DFT-PBEsol predicts that a neutral Nb interstitial in LaYNb2O8 [C2] (24-atom cell) has a total magnetic moment per cell of 1 μB and a maximum local spin moment of 0.326 μB.